Simulation summary

DD-RSH-CAM run on Rb3Tl2I5 (C2/m), H(i) defect finished: transition level above valence band (+1/-1) = 2.36 eV, transition level below conduction band (+1/-1) = 2.45 eV
r2SCAN+rVV10 with HSE06 band edges run on AgScP2Se6 (P-31c), V(Sc) defect, growth conditions giving the lowest defect formation energy (remark: further charges may be stable) finished: formation energy with Fermi level in mid gap = 0.60 eV
r2SCAN+rVV10 with HSE06 band edges run on BiSnBS4 (P21), Si(B) defect, growth conditions giving the lowest defect formation energy finished: formation energy with Fermi level in mid gap = 0.84 eV
r²SCAN run on BiAlS2 (C2/c), (20-1) surface plane, a half-occupied layer of Bi termination above S finished: tensile surface stress averaged over directions = 0.8 N/m
r2SCAN with HSE06 band edges run on Cu2HgGeSe2S2 (C2) finished: p type limit above valence band = 0.03 eV, n type limit below conduction band = 0.10 eV
r²SCAN run on Ti4Cr3Mn5 (Amm2), (100) surface plane, a half-occupied layer of Cr termination above Ti and 3 Mn finished: work function = 3.3 eV
r²SCAN run on ErNi4Au (F-43m), (110) surface, ending in half a plane of Ni over ErNi2Au finished: surface energy = 2.0 J/m2
r2SCAN+U run on Y2CoF8 (C2/m), (11-1) surface plane, F termination above YF, F and F finished: surface energy = 0.6 J/m2
r2SCAN with HSE06 band edges run on Rb4ThMo4O16 (C2/c), F on O's site, site 8f at 0.18 0.29 0.08, in the growth that favours it most finished: formation energy with Fermi level at valence band top (charge +1) = -2.59 eV, formation energy with Fermi level at valence band top (charge 0) = 1.55 eV, formation energy with Fermi level at valence band top (charge -1) = 6.78 eV
DD-RSH-CAM run on Bi2Te3 (C2/m), Zr on Bi's site, site 4i at 0.23 0 0.69 finished: transition level above valence band (+1/0) = 0.41 eV, transition level below conduction band (+1/0) = 0.00 eV
r2SCAN+U run on Y0.25Ca0.75TiO3 (Pnma), disordered solid solution finished: mean sizes of spin moments in atomic spheres (Ti) = 0.18 μB
HSE run on Y3ScO6 (Ia-3), (110) surface plane, YO2 termination above Sc2O2, from the bulk band edges finished: ionization energy = 6.4 eV
HSE run on ZrVO4 (C2/m), (110) surface plane, O termination above O and V, from the bulk band edges finished: electron affinity = 3.7 eV
HSE run on Mg2HgSe3 (Cc), (33-1) surface plane, Mg2HgSe3 termination above Mg2HgSe3, from the bulk band edges finished: ionization energy = 6.5 eV
r²SCAN run on Fe2PdAl3 (P4/mmm), (100) surface plane, 3 Al termination above Fe2Pd finished: work function = 3.4 eV
r2SCAN with HSE06 band edges run on ordered LiTa0.75Nb0.25O3 (R3), Co(Li) defect, 3a position with (x, y, z) = (0, 0, 0.75) (remark: further charges may be stable) finished: unpaired electrons (charge +4) = 2, unpaired electrons (charge +3) = 1, unpaired electrons (charge +2) = 0.00, unpaired electrons (charge +1) = 3, unpaired electrons (charge 0) = 2